Simulation summary

When WRu3 [Imm2, no. 44] is calculated with r2SCAN, the C44 is 183 GPa, the C55 is 160 GPa and the C66 is 169 GPa. When Sr2PdPtIn4 [Amm2, no. 38] is calculated with r2SCAN, the C11 is 89.3 GPa, the C12 is 59.9 GPa, the C13 is 32.0 GPa, the C22 is 109 GPa, the C23 is 41.7 GPa and the C33 is 64.4 GPa. We ran r2SCAN on YNiRhGe2 [P4/nmm] and found that its C11 is 239 GPa, its C12 is 88.3 GPa, its C13 is 106 GPa, its C33 is 223 GPa, its C44 is 76.0 GPa and its C66 is 73.6 GPa. When ScMg5Ag4 [P4/mmm, no. 123] is calculated with r2SCAN, the C11 is 83.2 GPa, the C12 is 51.3 GPa, the C13 is 59.1 GPa, the C33 is 72.1 GPa, the C44 is 52.9 GPa and the C66 is 44.1 GPa. We ran r2SCAN on Y2(SO4)3 [R-3c] and found that its C11 is 103 GPa, its C12 is 60.7 GPa, its C13 is 43.6 GPa, its C33 is 38.7 GPa, its C44 is 27.5 GPa and its C14 is -6.6 GPa. When YSnBi [Cmcm, no. 63] is calculated with r2SCAN+rVV10, the C11 is 110 GPa, the C12 is 37.1 GPa, the C13 is 61.5 GPa, the C22 is 81.8 GPa, the C23 is 37.9 GPa and the C33 is 115 GPa. We ran r2SCAN+U on Y2CoCrO6 [P2_1/c, no. 14] and found that its C46 is 4.2 GPa. We ran r2SCAN+rVV10 on FeVSe4 [Cm, no. 8] and found that its C46 is -17.1 GPa. When Ge3Si13 [P1, no. 1] is calculated with r2SCAN, the C11 is 189 GPa, the C12 is 47.4 GPa, the C13 is 40.6 GPa, the C22 is 182 GPa, the C23 is 47.3 GPa and the C33 is 189 GPa. When CaY2Ru [P4/mmm, no. 123] is calculated with r2SCAN, the C11 is 128 GPa, the C12 is 10.0 GPa, the C13 is 23.2 GPa, the C33 is 68.5 GPa, the C44 is 17.1 GPa and the C66 is 11.9 GPa. When KLiSe [P4/nmm, no. 129] is calculated with r2SCAN, the C11 is 53.4 GPa, the C12 is 10.6 GPa, the C13 is 17.4 GPa, the C33 is 40.8 GPa, the C44 is 13.5 GPa and the C66 is 24.1 GPa. We ran r2SCAN+U on Mn2Fe3Nb(PO4)6 [R3] and found that its C11 is 228 GPa, its C12 is 103 GPa, its C13 is 85.7 GPa, its C33 is 196 GPa, its C44 is 46.9 GPa and its C14 is -1.5 GPa.